We ran RPBE on rescaled PBEsol geometries on the step running along the [0001] direction on the (10-10) facet of hexagonal Co (P63/mmc) (unreconstructed, terrace ending in a close pair of planes, one layer high, from the vicinal (2-1-10) surface with terraces 3.7 Å wide, lowest-energy edge termination in PBEsol, whose least coordinated atom is Co with 7 neighbours) (remark: such dipoles came out smaller than the few measured ones) and found that its step dipole moment per period (positive if it lowers the work function) is 0.140 D.